Simulation summary

Within MACE-MPA-0 (machine-learned potential), Ir4SiGe (Pmn21) is found to have a formation energy from the elements of -0.3 eV per atom.

Within SevenNet-0 (machine-learned potential), the bismuth scandium aluminum oxide Bi2ScAlO6 (R3, no. 146) is found to have a formation energy from the elements of -2.3 eV per atom.

Hf2SnSe5Te (Cm) was studied in r2SCAN+rVV10 (remark: doubtful: it includes the strain energy of another functional's geometry), where its formation energy from the elements equals -1.1 eV per atom.

the indium gallium aluminum antimonide InGa4AlSb6 (Cm, no. 8) was studied in PET-MAD-S 1.6 (machine-learned potential), where its formation energy from the elements equals -0.2 eV per atom.

Within rVV10, a freestanding sheet of tin hafnium fluoride Sn2HfF8 (C2/m, no. 12) (1-layer slab) is found to have a formation energy from the elements of -3.0 eV per atom.

Within LDA, AgAuSn8 intermetallic (C222, no. 21) (remark: doubtful: it includes the strain energy of another functional's geometry) is found to have a formation energy from the elements of 0.0 eV per atom.

Rh3Ga intermetallic (Pm-3m, no. 221) was studied in PET-OMat-S (machine-learned potential), where its formation energy from the elements equals -0.3 eV per atom.

Within HSE06, Cr2Nb2C3Si (P3m1, no. 156) is found to have a formation energy from the elements of -0.2 eV per atom.

the potassium lithium copper chloride KLiCu2Cl4 (I222, no. 23) was studied in LDA, where its formation energy from the elements equals -1.3 eV per atom.

Ru4FeIr4 (I4/mmm) was studied in HSE06 (remark: doubtful: it includes the strain energy of another functional's geometry), where its formation energy from the elements equals 0.0 eV per atom.

SrCaLaFe3O9 (P3m1, no. 156) was studied in r²SCAN, where its formation energy from the elements equals -2.5 eV per atom.

RhCo8 intermetallic (I4/mmm, no. 139) was studied in SevenNet-0 (machine-learned potential), where its formation energy from the elements equals 0.0 eV per atom.

Within GGA-PBEsol, Si7C4Ge3 (R3, no. 146) is found to have a formation energy from the elements of 0.1 eV per atom.

La4BiAs2Te (P-1, no. 2) was studied in GGA-PBEsol, where its formation energy from the elements equals -1.4 eV per atom.

Within r2SCAN+D3(BJ), a freestanding sheet of lutetium indium iodide LuInI6 (C2, no. 5) (1-layer slab) is found to have a formation energy from the elements of -1.3 eV per atom.

Within HSE06, Fe6Ni8AlGa (Cmmm) (remark: doubtful: it includes the strain energy of another functional's geometry) is found to have a formation energy from the elements of -0.2 eV per atom.

Within PET-OMat-S (machine-learned potential), Be2Re (P63/mmc) is found to have a formation energy from the elements of -0.4 eV per atom.

the magnesium cadmium mercury sulfide MgCdHg3S5 (R3m, no. 160) was studied in PBEsol+D3 (remark: doubtful: it includes the strain energy of another functional's geometry), where its formation energy from the elements equals -0.6 eV per atom.

Within r²SCAN, gallium niobate (GaNbO4) (C2/m, no. 12) is found to have a formation energy from the elements of -2.6 eV per atom.

Within BEEF-vdW, Ba4Zn2In (R-3m) (remark: doubtful: it includes the strain energy of another functional's geometry) is found to have a formation energy from the elements of -0.2 eV per atom.

Within rev-vdW-DF2, the barium lead oxide BaPbO2 (Pmc2_1, no. 26) is found to have a formation energy from the elements of -2.1 eV per atom.

Within PET-OMat-S (machine-learned potential), TaTi3Ru2Rh2Co4Al4 (Fmm2, no. 42) is found to have a formation energy from the elements of -0.7 eV per atom.

Zr4Sn intermetallic (Imma, no. 74) was studied in r2SCAN+D3(BJ), where its formation energy from the elements equals -0.3 eV per atom.

Rh5Co7 intermetallic (P3m1, no. 156) was studied in TM (remark: doubtful: it includes the strain energy of another functional's geometry), where its formation energy from the elements equals 0.1 eV per atom.

CaIr2RhAl4 intermetallic (R-3m, no. 166) was studied in r2SCAN+SOC (remark: doubtful: it includes the strain energy of another functional's geometry), where its formation energy from the elements equals -0.9 eV per atom.

Within PET-OMat-S (machine-learned potential), RuCd6 intermetallic (Fm-3m, no. 225) is found to have a formation energy from the elements of 0.1 eV per atom.

Within HSE06, Sn7C (P-43m) (remark: doubtful: it includes the strain energy of another functional's geometry) is found to have a formation energy from the elements of 0.4 eV per atom.

Within r2SCAN+SOC, Ti3TaIn2 intermetallic (P-3m1, no. 164) is found to have a formation energy from the elements of -0.2 eV per atom.

Within OFR2, Au5Cu4 (I4/mmm) (remark: doubtful: it includes the strain energy of another functional's geometry) is found to have a formation energy from the elements of 0.0 eV per atom.

Within r2SCAN+D3(BJ), NbRhAu intermetallic (I4mm, no. 107) is found to have a formation energy from the elements of -0.4 eV per atom.

the yttrium antimonide Y2Sb (P4/nmm, no. 129) was studied in r2SCAN+SOC (remark: doubtful: it includes the strain energy of another functional's geometry), where its formation energy from the elements equals -1.0 eV per atom.

the strontium tin phosphide Sr2SnP2 (Cmc2_1, no. 36) was studied in LAK (remark: doubtful: it includes the strain energy of another functional's geometry), where its formation energy from the elements equals -0.9 eV per atom.